DFT results

4H-SiC (P63mc), Pt on C's site, 4H polytype, quasi-cubic (k) C site, neutral, 1e20 defects/cm³; r2SCAN + T-matrix and Boltzmann transport (remark: this method missed its lab check); mean phonon-defect scattering rate from the mass change alone (2 THz): 5.1 ns⁻¹; mean phonon-defect scattering rate from the mass change alone (3 THz): 68 ns⁻¹; mean phonon-defect scattering rate from the mass change alone (4 THz): 840 ns⁻¹; mean phonon-defect scattering rate from the mass change alone (6 THz): 140 ns⁻¹; mean phonon-defect scattering rate from the mass change alone (8 THz): 62 ns⁻¹; mean phonon-defect scattering rate from the mass change alone (12 THz): 80 ns⁻¹
alpha-gallia, phosphorus on the oxygen site, defects of charge -1 at 1 × 10²⁰ cm⁻³, no scattering by free electrons or holes; HSE06 (partly with r2SCAN force constants) + T-matrix and Boltzmann transport (remark: the same calculation in r2SCAN missed its lab check on dopants that give free carriers); mean phonon-defect scattering rate from the mass change alone (1.5 THz): 0.010 ns⁻¹; mean phonon-defect scattering rate from the mass change alone (2 THz): 0.032 ns⁻¹; mean phonon-defect scattering rate from the mass change alone (3 THz): 0.16 ns⁻¹; mean phonon-defect scattering rate from the mass change alone (4 THz): 0.34 ns⁻¹; mean phonon-defect scattering rate from the mass change alone (6 THz): 0.40 ns⁻¹; mean phonon-defect scattering rate from the mass change alone (8 THz): 13 ns⁻¹
MgO (Fm-3m), Ti on Mg's site, charge +2, no free-carrier scattering, 1e20 defects/cm³; HSE06 (partly with r2SCAN force constants) + T-matrix and Boltzmann transport (remark: the same calculation in r2SCAN missed its lab check on dopants that give free carriers); mean phonon-defect scattering rate from the mass change alone (2 THz): 0.097 ns⁻¹; mean phonon-defect scattering rate from the mass change alone (3 THz): 0.62 ns⁻¹; mean phonon-defect scattering rate from the mass change alone (4 THz): 2.8 ns⁻¹; mean phonon-defect scattering rate from the mass change alone (6 THz): 54 ns⁻¹; mean phonon-defect scattering rate from the mass change alone (8 THz): 48 ns⁻¹; mean phonon-defect scattering rate from the mass change alone (12 THz): 15 ns⁻¹
carbon (Fd3̄m, #227), substitutional indium impurity, charge state +1, 2 unpaired electrons, free-carrier scattering neglected, defect concentration 1 × 10²⁰ cm⁻³; r2SCAN + T-matrix and Boltzmann transport (remark: this method missed its lab check on dopants that give free carriers; leaves out scattering by the defect's spin or reorientation; rough, as its spin state depends on the k-points); mean phonon-defect scattering rate from the mass change alone (4 THz): 5.6 ns⁻¹; mean phonon-defect scattering rate from the mass change alone (6 THz): 93 ns⁻¹; mean phonon-defect scattering rate from the mass change alone (8 THz): 930 ns⁻¹; mean phonon-defect scattering rate from the mass change alone (12 THz): 110 ns⁻¹; mean phonon-defect scattering rate from the mass change alone (16 THz): 61 ns⁻¹; mean phonon-defect scattering rate from the mass change alone (24 THz): 76 ns⁻¹